Compound, Space group, Functional, Bulk modulus [GPa]
In3GaAl2P4As2, Cm, PBEsol, 71